DFT results

Within DFT-HSE06, the N$_{i}$ defect in beta-SiC (3C polytype, charge +2, spin 1/2, about C2v symmetry, nucleus: Si with 4 C at 1.86 to 1.89 Å, 4.38 Å from the atom with the most spin, mean of 4 alike) (remark: the isotropic part lacks core polarization) is found to have an isotropic hyperfine interaction with the ²⁹Si nucleus of -4.98 MHz and a ²⁹Si anisotropic HFCC A$_{aniso}$ (A∥ = A$_{iso}$ + 2A_aniso) of -1.05 MHz.
Within DFT-HSE06, the Hf$_{i}$ defect in diamond cubic Si (space group No. 227) (charge +2, spin 1, about C3v symmetry, nucleus: Si with 4 Si at 2.35 to 2.36 Å, 4.53 Å from the atom with the most spin, mean of 6 alike) (remark: the ground state is unsure; the isotropic part lacks core polarization) is found to have an isotropic hyperfine interaction with the ²⁹Si nucleus of -8.86 MHz and a ²⁹Si anisotropic HFCC A$_{aniso}$ (A∥ = A$_{iso}$ + 2A_aniso) of -0.25 MHz.
Within DD-PBE0 on HSE06 geometries, the (F$_{i}$ + V$_{Ge}$) complex in zinc-blende Si$_{0.5}$Ge$_{0.5}$ (an ordered alloy, charge -2, spin 1/2, about Cs symmetry, nucleus: Si with 4 Ge at 2.41 to 2.45 Å, 2.45 Å from the atom with the most spin, mean of 2 alike) (remark: the isotropic part lacks core polarization) is found to have an isotropic hyperfine interaction with the ²⁹Si nucleus of -36.9 MHz and a ²⁹Si anisotropic HFCC A$_{aniso}$ (A∥ = A$_{iso}$ + 2A_aniso) of -5.64 MHz.
Within r2SCAN on HSE06 geometries, the (V$_{N}$ + P$_{Si}$) complex in β-Si$_3$N$_4$ (space group No. 176) (charge +1, spin 1/2, on the N site with 3 Si at a mean 1.74 Å, about C1 symmetry, nucleus: Si with 3 N at 1.73 to 1.75 Å, 2.96 Å from the atom with the most spin) (remark: this charge is never the stable one; the isotropic part lacks core polarization) is found to have an isotropic hyperfine interaction with the ²⁹Si nucleus of -258 MHz and a ²⁹Si anisotropic HFCC A$_{aniso}$ (A∥ = A$_{iso}$ + 2A_aniso) of -19.7 MHz.
Within PBEsol on HSE06 geometries, the (F$_{i}$ + Ge$_{Si}$) complex in α-quartz SiO$_2$ (space group No. 154) (charge 0, spin 1/2, about C1 symmetry, nucleus: Si with 4 O at 1.61 to 1.62 Å, 4.29 Å from the atom with the most spin) (remark: HSE06, which gave the structure, may spread the hole too far; the isotropic part lacks core polarization) is found to have an isotropic hyperfine interaction with the ²⁹Si nucleus of 1.04 MHz and a ²⁹Si anisotropic HFCC A$_{aniso}$ (A∥ = A$_{iso}$ + 2A_aniso) of -0.12 MHz.
The (H$_{i}$ + V$_{N}$) complex in sinoite (Si$_2$N$_2$O) (charge -1, spin 1/2, about C1 symmetry, nucleus: Si with 1 O at 1.65 Å, 2 N at 1.75 to 1.77 Å and 1 Si at 2.52 Å, 3.11 Å from the atom with the most spin) was studied in DD-PBE0 on HSE06 geometries (remark: this charge is never the stable one; the isotropic part lacks core polarization), where its isotropic hyperfine interaction with the ²⁹Si nucleus equals -379 MHz and its ²⁹Si anisotropic HFCC A$_{aniso}$ (A∥ = A$_{iso}$ + 2A_aniso) equals -18.7 MHz.